Crystal & System & Theory & Remark & Quadrupole coupling C_Q of ⁶⁷Zn [MHz] \\
\hline
amorphous InGaZnO4 (cooled at 270 K/ps) & Zn atom (bonded to 3 O; to 4 O without the defect; 2.53 Å from the defect) at an O vacancy holding two H (charge +2; as one H on metal and a hydroxyl; the missing O was bonded to 3 Zn; nearest metals Zn at 1.8 Å, Zn at 2.2 Å, Zn at 2.5 Å, Zn at 3.2 Å and In at 3.7 Å) & LAK on r2SCAN geometries & such values missed their lab check; a learned potential made the glass & 45.8 \\